According to r²SCAN+rVV10 with PBEsol's Born charges and ε∞, rutile TiO2 with 1 Pb for Ti and 2 Ta for Ti in 16 formula units (lowest arrangement found, stress-free, space group P1, the ideal rutile cell's axes a ≤ b, single domain at 0 K and fixed strain) (remark: this method missed its lab check; the rutile cell can't hold a distortion that may lower it; the cell is polar, so this may be a frozen ferroelectric's response; the gap is narrow, which makes responses unsure; undoped rutile TiO2 comes out much too soft) has a lowest principal static k-value of 78.3, an intermediate principal static dielectric constant of 208 and a largest eigenvalue of the static dielectric tensor of 321.
According to DFT (r2SCAN), 1L SnSiSSe (SnS-type, top Si/S, bottom Sn/Se) (diagonal polar distortion, relaxed lattice parameters) (remark: not checked against measurements; the gap closes away from the polar form, so it's sensitive to the k-mesh) has an energy difference ΔE relative to the polar phase of 182.47 meV per 4-atom cell.
According to HISS + one-dimensional multiphonon theory with HSE06 coupling, the complex formed by a vacant O site and C substituting for O in α-aluminium oxide (R3̄c, #167) (net spin moment: 0 μB for charge 0, 1 μB for charge -1) (remark: a lower electronic state was found; such values missed their lab check badly, and real capture can be far faster) has a direct MPE electron capture cross section at room temperature (initial charge 0) of 1.2e-20 cm².
At the DFT (r2SCAN) level, an In atom (bonded to 6 O at 2.10 to 2.39 Å) in amorphous In-Zn-O with In:Zn = 1:1 (non-defective cell, melt-quench realization 6) (remark: such values missed their lab check, which had only other elements; a learned potential made the glass; the sign means little, as η is near 1) shows a C_Q(¹¹⁵In) of -173 MHz and an asymmetry parameter η of the electric field gradient tensor of 0.99.
At the r²SCAN+rVV10 level, an As atom (in AsH2; bonded to 2 H, and to Si of the surface) of reacted AsH3 (split into AsH2 (on Si) and H (on Si)) on bare Si0.5Ge0.5(100), with buckled dimers (p(2×2)) (coverage 0.82 per nm²) (remark: one random arrangement of the alloy; other products may be lower) shows a bond distance R(As–H) of 1.52 angstrom, an adsorbate–surface As–Si bond length of 2.39 angstrom and a z − z(top heavy atom of the adsorbate-free surface) of 1.7 angstrom.
According to CCSD(T)//ωB97X-D3(BJ), the gas-phase ion-pair formation e⁻ + ZnMe2(OMe2) → ZnMe(OMe2)⁺ + CH3⁻ + e⁻ (remark: not checked against measurements) has a thermochemical reaction threshold ΔE(0 K) of 8.32 eV.
At the PBEsol on HSE06 geometries level, the complex formed by a vacant O site and Ga substituting for Hf in hafnium zirconate (Pc, #7) (polar orthorhombic phase, Hf and Zr in alternate (001) planes, charge -2, spin 1/2, on the O site with 2 Hf and 1 Zr at a mean 2.11 Å, about C1 symmetry, nucleus: Zr with 7 O at 2.04 to 2.25 Å, 3.52 Å from the atom with the most spin) (remark: not checked against measurements) shows an e²qQ/h (⁹¹Zr) of -19.7 MHz.
According to DFT (r2SCAN), one additional F atom incorporated in an amorphous Ta₅₀C₂₅N₂₅ matrix (in one cell, at the highest saddle of the easiest endless path, with nearby atoms Ta 2.10, Ta 2.16, N 2.23, N 2.25, Ta 2.40, Ta 2.57 Å away) (remark: a learned potential made the glass) has a lowest of three F normal-mode frequencies (imaginary), host fixed of 116 cm-1, a second-highest of the three vibrational frequencies of F in the frozen host of 449 cm-1 and a wavenumber of the highest of three localised fluorine modes in a rigid host of 513 cm-1.
At the r²SCAN with HSE06 band edges level, a B interstitial defect in cubic Al8 As7 Sb1 (F4̄3m, #216) (ordered alloy) (remark: a lower state may be missing; a charge may not be stable) shows a (+/0) defect level above the top of the valence band of 1.28 eV, a (+/0) defect level below the bottom of the conduction band of 0.38 eV, a (0/-) defect level above the top of the valence band of 1.29 eV and a (0/-) defect level below the bottom of the conduction band of 0.36 eV.
At the LAK on r²SCAN geometries level, an In atom (bonded to 5 O; 3.22 Å from the defect) at interstitial H (charge +1; as a hydroxyl; nearest metals Ga at 2.3 Å, Zn at 2.5 Å, Ga at 2.7 Å, In at 2.7 Å and Ga at 3.0 Å) in non-crystalline In–Ga–Zn oxide with [In]:[Ga]:[Zn] = 3:2:1 (remark: such values missed their lab check, which had only other elements; a learned potential made the glass) shows a C_Q(¹¹⁵In) of -154 MHz.
At the HSE06 on r²SCAN geometries level, an O atom (bonded to 2 In and 1 Zn at 2.00 to 2.08 Å) in non-crystalline In–Ga–Zn oxide with [In]:[Ga]:[Zn] = 5:1:3 (non-defective cell, melt-quench realization 5) (remark: such values missed their lab check; a learned potential made the glass) shows a ¹⁷O QCC (C_Q) of 5.84 MHz.
At the RPBE//r²SCAN+rVV10 level, the reaction Zr* + 4 F* + 3 SiH4(g) → Zr vacancy + ZrH3F(g) + 3 SiH3F(g) at a top Zr atom (originally bonded to 6 F) on non-crystalline ZrF₄ (1.39 nm² surface cell) (remark: r2SCAN+rVV10 missed its lab check on which materials etch; one site of one small amorphous model) shows an overall reaction energy per atom removed of 5.10 eV.
At the PBEsol ΔSCF on r²SCAN+rVV10 geometries level, a surface Co atom (bonded to 9 Co, and to Ga of the adsorbate; 0.2 Å above the adsorbate-free surface's top heavy atom; one of 3 alike) beside intact adsorbed GaEt3 on clean Co(0001) (θ = 1.19 nm⁻²) (remark: its lab check passed, but had no case like this; at best metastable, as a reacted form is lower; about the mean of a spin-split line) shows a ΔBE(Co 2p3/2) vs. the substrate peak of -0.17 eV.
According to r²SCAN-D4//ωB97X-D3(BJ), the product complex of the gas-phase protolysis Pt(NH2)F5 + NH3 → Pt(NH2)2F4 + HF (triplet) (remark: not checked against measurements; strong spin-orbit coupling is left out) has a ΔH(298 K) relative to separated reactants of -154.1 kJ mol⁻¹.
At the HSE06 (partly with r²SCAN force constants) + T-matrix and Boltzmann transport level, Ga substituting for Sn in rutile tin(IV) oxide (q = +1, without phonon-carrier scattering, orientational average) (remark: the same calculation in r2SCAN missed its lab check on dopants that give free carriers; the defect's scattering is probably a little low) shows a critical defect concentration for a 10% drop in κL at room temperature of 1.7e+19 cm⁻³ and a critical defect concentration for a 50% drop in κL at room temperature of 2.5e+20 cm⁻³.
At the DFT (r2SCAN) level, In substituting for Nb in cubic niobium(IV) carbide (Fm3̄m, #225) shows a partial charge on indium from Bader analysis of 1.49 e, a local magnetic moment on In of 0 Bohr magnetons, a V_rel of 3.6 Å3 and a closest In-C contact of 2.31 angstrom.
According to LC-ωPBE-D3(BJ)/SMD//B3LYP-D4, the HF₂⁻/NH₄⁺-driven aqueous cleavage of the Si-O bond in the SiO_xN_y model cluster Si(NH₂)₃-OSiH₃ (reactants plus 3 explicit H2O, preformed etchant complex conc. 1 M, associative mechanism) (remark: this method missed its lab check) has a ΔGRC relative to isolated reactants (T = 25 °C) of 15.1 kJ mol⁻¹, a relative Gibbs energy of TS1 (Si-F formation, 25 °C, separated reactants taken as zero) of 18.6 kJ mol⁻¹, a Gibbs energy change from the separated reactants to the first intermediate (adduct) at 25 °C of -37.5 kJ mol⁻¹, a ΔG‡(TS2, H transfer) measured from the separated reactants at 25 °C of -24.0 kJ mol⁻¹, a ΔG(IM2) relative to isolated reactants (adduct, T = 25 °C) of -26.9 kJ mol⁻¹ and a TS3 free energy relative to the reactants at infinite separation (Si-O bond-forming step with H transfer, T = 25 °C) of 9.3 kJ mol⁻¹.
At the RPBE//r²SCAN+rVV10 level, partially F-substituted Ge(100)-(2×1) with one OH and one H per dimer and all OH on the same side of the row, 2.3 OH nm⁻² exchanged for F (1.28 nm² surface cell) (remark: r2SCAN+rVV10 missed its lab check on level shifts) shows an E_vac(modified) − E_vac(unmodified), each relative to the potential deep in the slab of 0.74 eV.
According to HSE06//r²SCAN+rVV10, the reaction HBr(g) → HBr(surface, split or whole) on HBr-adsorbed rutile GeO₂(110) (surface density 2.8 HBr nm⁻², no preadsorbed species) (1.07 nm² surface cell) (remark: not checked against measurements; sensitive to the slab's thickness) has an integral reaction energy at this coverage, averaged from zero coverage of -1.51 eV and an avg. reaction energy, initial coverage 1.9 nm⁻², final coverage as stated of -1.41 eV.
According to PBEsol ΔSCF on HSE06 geometries, an In atom (bonded to 5 O at 2.04 to 2.48 Å; 4.1 Å from the defect's centre; 1.1 Å into the amorphous In3GaZn2O8 from the interface) at an O vacancy with added H (charge +3; 1.2 Å into the amorphous In3GaZn2O8 from the interface) in a stack of a-Al₂O₃/a-In₃GaZn₂O₈ stack (remark: atoms' shifts narrowly missed their lab check; one small model of the interface; includes a wider rearrangement of the stack; atoms move off their sites; the passivant doesn't stay bonded at the defect; a final state kept from drawing electrons into an empty level) has an In 3d chemical shift relative to the same atom in the absence of the defect of 0.82 eV, an In 3d core-level shift in the initial-state approximation, with respect to the same atom in the absence of the defect of 0.99 eV and a ΔEB^final(In 3d), screening term only, vs. the same atom without the defect of -0.17 eV.
At the r²SCAN+rVV10 on rev-vdW-DF2 geometries level, an ordered monolayer of the carboxylic acid C13H10O2 (R-COOH → RCOO* + ½ H2, R = biphenyl-4-yl) on clean Ir(111) (packing density 5.24 molecules/nm², 2 per supercell) (remark: not checked against measurements) shows a work function of the bare surface of 5.65 eV.
According to LAK on r²SCAN geometries, an O atom (bonded to 2 In and 2 Ga; 3.39 Å from the defect) at an O vacancy holding one H (charge +1; as H on metal; the missing O was bonded to 2 In and 1 Ga; nearest metals Ga at 1.9 Å, In at 2.3 Å, In at 2.6 Å, In at 3.2 Å and In at 3.4 Å) in amorphous In-Ga-O with In:Ga = 2:1 (remark: such values missed their lab check; a learned potential made the glass) has a ¹⁷O QCC (C_Q) of 2.33 MHz.
According to TASK, a vacancy on the Ga site near the interface of Si₃N₄ on both polar surfaces of Al₀.₂₅Ga₀.₇₅N (interface 1: metal-face Al₀.₂₅Ga₀.₇₅N(0001)/Si₃N₄, 3.2 Å into Al₀.₂₅Ga₀.₇₅N) (remark: one site in one model; one charge is only metastable; the defect moves or rebonds away from this site; the same calculation in HSE06 missed its lab check) has a Fermi level position above the Al₀.₂₅Ga₀.₇₅N VBM where the stable charge state changes between +4 and +3 of -0.23 eV.
At the HSE06 at r²SCAN's lattice level, Si on Ga's site next to Zn on Ga's site in zinc-blende GaP (F-43m) (charge 0, Cs symmetry, local vibrational mode: the highest of 3, mainly a stretch of P-Si) shows an ω_harm (64-site cell, 1 k-point) of 474 cm-1.